DFT results

When Ca substituting for Al at the (10-14) twin boundary in corundum Al2O3 (charge -1, one solute atom per 0.67 nm²) is calculated with hybrid DFT (HSE06) (remark: not checked against measurements; no finite-size charge correction; the two grains differ in potential), the E_seg at the most stable segregation site, relative to a substitutional site in bulk Al2O3 (negative if bound) is -1.96 eV.